According to RPBE//r2SCAN+rVV10, the etch step (*Si)2(*SiF)SiF + HF(g) → (*Si)2SiF2 + *SiHF (HF breaking the Si-Si dimer bond; doped with As; As in place of a subsurface Si, two bonds from the site) on Si(100)-(2×1), with one F on each dimer atom (1.18 nm² cell) (remark: not checked against measurements; a state is metallic, and so sensitive to the k-mesh) has an adsorption energy before reaction (negative if bound) of -0.01 eV.

At the r2SCAN+rVV10//rev-vdW-DF2 level, the dissociation of adsorbed Mo(CO)5 into adsorbed Mo(CO)4 and CO on Si-terminated hexagonal MoSi2(10-11) (remark: this method puts whole depositions too far uphill; the surface itself rearranges) shows a reaction energy (each species adsorbed separately) of -0.55 eV.

At the r2SCAN+rVV10 level, a 4-atom Rh cluster on bare β-Si3N4(0001) (lowest flat-lying form) (remark: the surface is metastable, as it has a lower form) shows a shortest Rh-Rh distance within the cluster of 2.58 Å, a shortest distance to a surface N atom of 1.95 Å, a net Bader charge on the cluster of -0.34 e, a net Hirshfeld spin moment on the cluster of 1.6 μB and an adhesion energy against the free cluster frozen in this shape (positive if bound) of 14.85 eV.

According to DD-PBE0 on HSE06 geometries, Ni in an interstitial position in GaN (gallium nitride) (charge +1, spin 1/2, about Cs symmetry, nucleus: Ni with 3 N at 1.92 to 1.98 Å and 6 Ga at 2.31 to 2.46 Å, part of the defect and with the most spin) (remark: not checked against measurements) has a quadrupole coupling eQVzz/h of ⁶¹Ni of -56.5 MHz.

According to r2SCAN meta-GGA, interstitial F diffusion in NiSi (nickel monosilicide) (#62) (via a kick-out step in which F replaces a lattice Si atom) (remark: not checked against measurements) has a migration barrier for diffusion along [010] (without zero-point energy) of 0.69 eV and a migration barrier for diffusion along [010] (with zero-point energy) of 0.66 eV.

At the LAK on r2SCAN geometries level, an O atom (bonded to 2 In and 2 Ga; 3.59 Å from the defect) at interstitial H (charge -1; as a hydroxyl; nearest metals Ga at 2.5 Å, In at 2.6 Å, Zn at 2.8 Å, Zn at 2.9 Å and In at 3.1 Å) in a-InGaZnO<sub>4</sub> (remark: such values missed their lab check; a learned potential made the glass; it may ionize in a larger cell; metals trap two of the electrons, and in HSE06 such forms are almost never as stable as charge +1) shows a quadrupole coupling C_Q of ¹⁷O of 2.47 MHz.

At the HSE06 at r2SCAN's lattice level, F on O's site in α-quartz SiO2 (P3221) (charge +1, C1 symmetry, atom: the defect's F, with 2 Si as neighbours) shows a single-atom (Einstein) wavenumber (stiffest axis, with all other atoms held) of 546 cm-1.

According to r2SCAN on HSE06 geometries, a defect pair of an O-for-As substitution and a vacant Ga site in GaAs (gallium arsenide) (charge 0, spin 1, about Cs symmetry, nucleus: As with 3 Ga at 2.44 to 2.46 Å, with the most spin, mean of 2 alike) (remark: the isotropic part lacks core polarization; in a test radical the isotropic part was over 25% off the all-electron value) has an isotropic ⁷⁵As hyperfine coupling a of 189 MHz and an axial ⁷⁵As hyperfine coupling b (A∥ = a + 2b) of 59.5 MHz.